{"compound": "Ti3MoSi4", "space_group": "Cmc21", "method": "mBEEF", "D(E) averaged from about 0.4 eV below to about 0.4 eV above EF [states/eV per atom]": 0.561}
{"compound": "double perovskite Sr2AlNbO6", "system": "yttrium dopant on a strontium site, substituted fraction x = 1/8", "method": "HSE06", "computed largest gap near EF [eV]": 4.662, "computed energy of the lowest unoccupied state relative to the highest occupied state [eV]": 0.000}
{"compound": "Pd3Se4(001) surface", "space_group": "C2/m", "system": "11.1 Å slab", "method": "r²SCAN", "⟨dNN⟩ [Å]": 2.474, "vertical distance between the film's topmost and bottommost nuclei [Å]": 10.40, "minimum nearest-neighbour distance [Å]": 2.415}
{"compound": "Sc4InGaON5", "space_group": "Cm", "system": "far configuration", "method": "HSE06", "remark": "doubtful: the k-mesh, or the interpolation on it, may be too coarse", "computed largest gap near EF [eV]": 1.760}